Compound  Case  Method  Remark  Result
InGaZnO4 (R3m) with Lu on 6.25% of the Ga sites (7.7×10²⁰ cm⁻³)  crystal with Ga and Zn in separate layers, periodic array of neutral dopants, at the undoped r2SCAN lattice, no spin-orbit coupling  LAK on r2SCAN geometries  not checked against measurements  zone-folding-corrected conduction-band group velocity relative to the undoped band's, at the Fermi level that one electron per dopant would give 0.99; spectral weight of the unfolded conduction band at the hypothetical E$_F$ for n = N$_{dopant}$ 98 %; Lu-projected weight of the conduction band at the E$_F$ expected for one electron per dopant 0.7 %; fraction of the conduction band on the replaced host atom prior to doping, at the filling level for one electron per dopant 1.0 %
AlAs (F-43m) with C replacing 3.12% of the As atoms (6.8×10²⁰ cm⁻³)  periodically doped with neutral impurities, r2SCAN cell parameters from before doping, excluding SOC  DFT-r2SCAN  not checked against measurements  doped-to-undoped band velocity ratio at the Fermi surface, corrected for supercell band folding 0.98; spectral weight of the unfolded band at the Fermi surface 93 %; C contribution to the band at the Fermi level 1.1 %; site-projected band weight at the Fermi surface (replaced atom, before doping) 2.6 %